First-principles data

PBEsol run on TaW3Mo4 in Pmmm, neutral W vacancy (site 1 of 2), 32-atom cell finished: DOS near EF (about ±0.4 eV) = 0.591 states/eV per atom